Simulation summary

Compound; Symmetry; System; Functional; Surface formation energy [J m-2]
strontium yttrium telluride (SrY₂Te₄); No. 10; (111) surface plane; r2SCAN+rVV10; 0.44
tungsten technetium hydride (WTc₂H); No. 71; (001) surface plane; r2SCAN+rVV10; 3.11
Cu2CdSiSeS3; Cm; (11-2) surface; r2SCAN+rVV10; 0.68
niobium tin telluride (Nb₅Sn₂Te₂); No. 12; (101̄) surface plane; r2SCAN+rVV10; 0.78